First-principles data

Formula, Case, Functional, Remark, Average length of the stretching bonds [angstrom], Cartesian IFC between the bonded atoms in the bond direction [eV/Å²]
"bare Si(100), with buckled dimers (p(2×2))", "band of the Si-O stretch of O bonded to Mo and Si (one mode per cell) at the reacting site after the step MoO2Cl2 → MoO2Cl* + Cl*, 1.2 nm² cell", r2SCAN+rVV10, the product may have lower forms, 1.676, 18.5